Computed values

monoclinic Co5Ir in C2/m, no. 12, (310)-oriented surface, Co5Ir-terminated, with Co5Ir beneath by r2SCAN -> surface relaxation Δz of the outer Ir atoms (relative to the slab center, outward positive) -0.10 angstrom
hexagonal Zr5Sb3P in P6_3/mcm, no. 193, (10-10)-oriented surface, Sb-terminated, with Zr beneath by r2SCAN -> surface relaxation Δz of the outer Sb atoms (relative to the slab center, outward positive) 0.12 angstrom
monoclinic Ba2BiSbO6, (20-1)-oriented surface, terminated by half a plane of Bi, with BaO2 beneath by r2SCAN -> surface relaxation Δz of the outer Bi atoms (relative to the slab center, outward positive) -0.21 angstrom
tetragonal Cu2As in P4/nmm, no. 129, (101)-oriented surface, Cu-terminated, with Cu and As beneath by r2SCAN -> surface relaxation Δz of the outer Cu atoms (relative to the slab center, outward positive) -0.78 angstrom
B1 NdP, (100)-oriented surface, NdP-terminated, with NdP beneath by r2SCAN -> surface relaxation Δz of the outer Nd atoms (relative to the slab center, outward positive) -0.10 angstrom, surface relaxation Δz of the outer P atoms (relative to the slab center, outward positive) -0.01 angstrom
LuH3 in P-3c1, (10-10) surface, ending in H over LuH2 by r2SCAN -> surface relaxation Δz of the outer H atoms (relative to the slab center, outward positive) -0.16 angstrom
cubic Mn2FeGe in F-43m, no. 216, (110)-oriented surface, Mn2FeGe-terminated, with Mn2FeGe beneath by r2SCAN -> surface relaxation Δz of the outer Mn atoms (relative to the slab center, outward positive) 0.07 angstrom, surface relaxation Δz of the outer Fe atoms (relative to the slab center, outward positive) 0.07 angstrom, surface relaxation Δz of the outer Ge atoms (relative to the slab center, outward positive) 0.09 angstrom
monoclinic C5H4N2O5Pb in P2_1/c, no. 14, (001)-oriented surface, terminated by H (out of CHON), with CON (out of CHON), C3O, CO2N, H, PbH2O, PbH2O, H, CO2N, C3O, CHON, CHON and C3O beneath by r2SCAN+rVV10 -> surface relaxation Δz of the outer H atoms (relative to the slab center, outward positive) -0.06 angstrom
Ca2YIrO6 in P21/c, (010) surface, ending in O over O and Ca by r2SCAN -> surface relaxation Δz of the outer O atoms (relative to the slab center, outward positive) -0.36 angstrom
Sc4IrZnGa2 in R-3m, (0001) surface, ending in half a plane of Zn over Sc by r2SCAN -> surface relaxation Δz of the outer Zn atoms (relative to the slab center, outward positive) -0.33 angstrom
orthorhombic Sc5Sb4Te in Immm, no. 71, (010)-oriented surface, Sc5Sb4Te-terminated, with Sc5Sb4Te beneath by r2SCAN+rVV10 -> surface relaxation Δz of the outer Sc atoms (relative to the slab center, outward positive) -0.18 angstrom, surface relaxation Δz of the outer Sb atoms (relative to the slab center, outward positive) 0.16 angstrom, surface relaxation Δz of the outer Te atoms (relative to the slab center, outward positive) 0.19 angstrom
monoclinic Sr2(O2)F2 in C2/m, no. 12, (11-1)-oriented surface, F-terminated, with O beneath by r2SCAN -> surface relaxation Δz of the outer F atoms (relative to the slab center, outward positive) -0.12 angstrom
triclinic Hg2(H4TeO6)(H6TeO6)·2H2O in P-1, no. 2, (-111)-oriented surface, H-terminated, with H, O and H2O2 beneath by r2SCAN+rVV10 -> surface relaxation Δz of the outer H atoms (relative to the slab center, outward positive) -0.39 angstrom
ThCr2Si2-type HoIr2Si2, (101)-oriented surface, terminated by half a plane of Ho, with Ir beneath by r2SCAN -> surface relaxation Δz of the outer Ho atoms (relative to the slab center, outward positive) -0.24 angstrom
hexagonal BaIrAl9 in P6_3/mmc, no. 194, (11-20)-oriented surface, Al-terminated, with 2 Al beneath by r2SCAN -> surface relaxation Δz of the outer Al atoms (relative to the slab center, outward positive) -0.51 angstrom
orthorhombic Co2Ge in Pnma, no. 62, (001)-oriented surface, Co-terminated, with Ge beneath by r2SCAN -> surface relaxation Δz of the outer Co atoms (relative to the slab center, outward positive) -0.18 angstrom
tetragonal LaAu2Si2 in I4/mmm, no. 139, (101)-oriented surface, terminated by half a plane of La, with Au beneath by r2SCAN -> surface relaxation Δz of the outer La atoms (relative to the slab center, outward positive) -0.23 angstrom
C-type La2O3, (201)-oriented surface, terminated by O (out of 3 O), with La, La, 2 O, 2 O (out of 3 O) and O beneath by r2SCAN -> surface relaxation Δz of the outer O atoms (relative to the slab center, outward positive) -0.19 angstrom
La3FeSiS7 in P63, (11-20) surface, ending in half a plane of Fe2Si2S2 over 2 S by r2SCAN -> surface relaxation Δz of the outer Fe atoms (relative to the slab center, outward positive) -0.60 angstrom, surface relaxation Δz of the outer Si atoms (relative to the slab center, outward positive) -0.96 angstrom, surface relaxation Δz of the outer S atoms (relative to the slab center, outward positive) -0.09 angstrom
orthorhombic KCdF3 in Pnma, no. 62, (100)-oriented surface, terminated by 2 F, with K beneath by r2SCAN -> surface relaxation Δz of the outer F atoms (relative to the slab center, outward positive) -0.32 angstrom
Cu2In2O5 in Pna21, (110) surface, ending in O over Cu, InO (out of In2O) and InO3 by r2SCAN -> surface relaxation Δz of the outer O atoms (relative to the slab center, outward positive) -0.11 angstrom
monoclinic ordered Cd0.5Zn0.5Te0.75Se0.25 in C2, no. 5, (30-1)-oriented surface, ZnTe-terminated, with Cd2TeSe beneath by r2SCAN+rVV10 -> surface relaxation Δz of the outer Zn atoms (relative to the slab center, outward positive) -0.62 angstrom, surface relaxation Δz of the outer Te atoms (relative to the slab center, outward positive) 0.25 angstrom
rhombohedral VFe4AlSi2 in R-3m, no. 166, (11-20)-oriented surface, VFe4AlSi2-terminated, with VFe4AlSi2 beneath by r2SCAN -> surface relaxation Δz of the outer Fe atoms (relative to the slab center, outward positive) -0.05 angstrom, surface relaxation Δz of the outer Si atoms (relative to the slab center, outward positive) 0.01 angstrom, surface relaxation Δz of the outer V atoms (relative to the slab center, outward positive) 0.00 angstrom, surface relaxation Δz of the outer Al atoms (relative to the slab center, outward positive) 0.14 angstrom
trigonal SrAg2Te2 in P-3m1, no. 164, (10-12)-oriented surface, Te-terminated, with Ag beneath by r2SCAN+rVV10 -> surface relaxation Δz of the outer Te atoms (relative to the slab center, outward positive) 0.16 angstrom
YMgAg in P-62m, (10-10) surface, ending in Y over Ag by r2SCAN -> surface relaxation Δz of the outer Y atoms (relative to the slab center, outward positive) -0.21 angstrom
monoclinic BaLaAlTe4 in P2_1/m, no. 11, (010)-oriented surface, Te-terminated, with BaLaAlTe2 beneath by r2SCAN+rVV10 -> surface relaxation Δz of the outer Te atoms (relative to the slab center, outward positive) -0.17 angstrom
PdHfF6 in R-3, (0001) surface, ending in half a plane of Pd over 3 F by r2SCAN -> surface relaxation Δz of the outer Pd atoms (relative to the slab center, outward positive) -1.21 angstrom
L21 Pd2MnIn, (111)-oriented surface, terminated by half a plane of Mn, with Pd beneath by r2SCAN -> surface relaxation Δz of the outer Mn atoms (relative to the slab center, outward positive) -0.23 angstrom
cubic PtAsP in P2_13, no. 198, (110)-oriented surface, As-terminated, with Pt2AsP beneath by r2SCAN -> surface relaxation Δz of the outer As atoms (relative to the slab center, outward positive) -0.01 angstrom
zircon-type ScAsO4 in I4_1/amd, no. 141, (110)-oriented surface, terminated by 2 O, with ScAs beneath by r2SCAN -> surface relaxation Δz of the outer O atoms (relative to the slab center, outward positive) 0.06 angstrom
CaZrTeO6 in P-31c, (11-24) surface, ending in O over O and CaZrTeO2 by r2SCAN -> surface relaxation Δz of the outer O atoms (relative to the slab center, outward positive) 0.22 angstrom
tetragonal ZnSnP2 in P-4m2, no. 115, (110)-oriented surface, terminated by half a plane of P, with ZnSn beneath by r2SCAN -> surface relaxation Δz of the outer P atoms (relative to the slab center, outward positive) 0.00 angstrom